Calculated properties

asymmetric (2 -3 5)/(-1 0 -1) boundary between MnP-type NiSi grains misoriented by 104° with oxygen in interstitial boundary sites, site ranked 80 of 156 from the most stable by a learned potential, 0.79 solute atoms per nm² by RPBE (remark: not checked against measurements; may depend on the cell's size) => E_seg (vs. most stable site in bulk NiSi, negative = bound) -0.31 eV